Calculated properties

When Cu grown by thermal ALD on Cu(111) from Cu(hfac)(COD)/HCOOH (doses: 10 Pa for 2 s then 100 Pa for 10 s, with 5 s purges, cod: 1,5-cyclooctadiene, hfac: hexafluoroacetylacetonate) is calculated with a mean-field microkinetic model on optB88-vdW//rev-vdW-DF2 (worse than guessing on published processes) (remark: this model missed its lab check; the precursor already loosens a ligand as it lands; the model has no sink for the precursor's carbon, so any that stays limits growth; self-limited growth), the net Cu growth per cycle at 100 °C is 3.0 atoms/nm², the net Cu growth per cycle at 200 °C is 7.3 atoms/nm², the net Cu growth per cycle at 300 °C is 8.7 atoms/nm² and the net Cu growth per cycle at 400 °C is 3.5 atoms/nm².